compound & space group & system & functional & remark & conduction band minimum below the vacuum level [eV] \\
\hline
hexagonal perovskite RbCoCl3 & P63/mmc & (11-20) surface, 10.4 Å film & DFT-HSE06 & doubtful: the cell's symmetry or starting geometry may have kept it from a lower structure & 3.5 \\
monoclinic Hf2VSnS8 & P2/m, monoclinic & nanosheet, 1 layer thick & HISS & - & 5.9 \\
(100) tetragonal Cs2PtH4 surface & P42/mnm, tetragonal & 6.1 Å thick film & DFT-HSE06 & - & 0.8 \\
(001) monoclinic SiGe surface & C2/m, monoclinic & H-terminated 13.4 Å slab & HSE06@PBE & doubtful: the cell's symmetry or starting geometry may have kept it from a lower structure & 3.3 \\
orthorhombic HfNAt & Pmmn, orthorhombic & nanosheet, 1 layer thick & sX-LDA & - & 4.3 \\
Cu2SnCl6 & - & substitutional Au impurity at the Cu site in a sheet, site fraction 1/8 & HSE12s & - & 4.5 \\
(110) tetragonal RbCl2F surface & P4/mmm, tetragonal & 8.4 Å thick film & DFT-r2SCAN & - & 3.7 \\
(110) tetragonal SrCaO2 surface & P4/mmm, tetragonal & 17.4 Å thick film & r²SCAN+D3(BJ)-ATM & - & 0.7 \\
(010) orthorhombic BeHgS2 surface & Pmn21, orthorhombic & 15.3 Å thick film & DFT-PBEsol & - & 4.3 \\
(110) ZrNiGe half-Heusler surface & - & 4.1 Å thick film & rVV10 & - & 3.9 \\
InGa3Se3S & - & nanosheet & optB88-vdW & - & 4.3 \\
(110) cubic RbKCl2 surface & Fm-3m, cubic & 8.1 Å thick film & DFT-PBEsol & - & 1.2 \\
(11-20) rhombohedral In3Al2N4As surface & R3m, rhombohedral & 7.0 Å thick film & SCAN+rVV10 & - & 4.6 \\
(010) orthorhombic GaAlN2 surface & Pna21, orthorhombic & 6.3 Å thick film & DFT-HSE06 & doubtful: the run may have ended in a false, metastable or unconverged electronic or spin state & 3.0 \\
rhombohedral CsAuF6 (cesium hexafluoroaurate) & R-3, rhombohedral & (11-20) surface, 4.0 Å thick film & optB88-vdW & - & 6.5 \\
(100) tetragonal BeTl2SiTe4 surface & I-42m, tetragonal & 12.5 Å thick film & DFT (LDA) & - & 5.0 \\
(110) monoclinic Bi2Ge2O7 surface & C2/m, monoclinic & 11.3 Å thick film & EV93 & - & 3.0 \\
hexagonal GeI2 (germanium diiodide) & P63mc, hexagonal & nanosheet, number of layers: 4 & rVV10 & - & 4.1 \\
(100) orthorhombic Zn2NBr surface & Pna21, orthorhombic & 6.2 Å thick film & HISS+SOC & - & 2.8 \\
(100) tetragonal SrB2C2 surface & P4/mbm, tetragonal & 8.1 Å thick film & r²SCAN+D3(BJ)-ATM+SOC & - & 3.2 \\
monoclinic Ba2V2O7 (barium pyrovanadate) & C2/m, monoclinic & (110) surface, 12.3 Å thick film & r²SCAN+rVV10 & - & 2.2 \\
lisiguangite (CuPtBiS3) & - & (001) surface, 6.2 Å thick film & vdW-DF2 & - & 4.6 \\
ReOF2 & - & sheet & DFT-HSE06 & - & 7.3 \\
(010) orthorhombic In3GaP3Sb surface & Amm2, orthorhombic & 16.7 Å thick film & HISS & - & 4.0 \\
LiCrSe2 & R-3m & (11-20) surface, 11.0 Å film & HISS & - & 4.7 \\
IrSnS4 & P2/m & sheet, 2 layers & rVV10 & - & 5.5 \\
(001) monoclinic YBiO4 surface & P2/c, monoclinic & 8.2 Å thick film & mTASK & - & 5.0 \\
Cs5AuAs2 & R-3m & (11-20) surface, 15.3 Å film & AM05 & - & 0.7 \\
(010) monoclinic Mg6S5Se surface & C2/m, monoclinic & 16.6 Å thick film & DFT-r2SCAN & - & 3.0 \\
(010) orthorhombic BaAg2Te2 surface & Pnma, orthorhombic & 6.9 Å thick film & DFT-PBEsol & - & 3.2 \\
monoclinic Si (silicon) & C2/m, monoclinic & (010) surface, H-terminated 7.7 Å slab & r²SCAN+rVV10 & - & 3.1 \\
MgCd2Hg2Te5 & Imm2 & (010) surface, 4.6 Å film & DFT-r2SCAN & - & 3.7 \\